r2SCAN meta-GGA gives Y5ScCu4 (P4/mmm) a states at the Fermi level of 0.64 per eV per atom.

r2SCAN meta-GGA predicts that Ca2MgScSe4 (P2/m) has an electrons per atom (filled shells, Sc 3d) of 1.8, a band centre from the Fermi level (filled shells, Sc 3d) of -3.33 eV, an electrons per atom (filled shells, Se 4p) of 5.2 and a band centre from the Fermi level (filled shells, Se 4p) of -4.68 eV.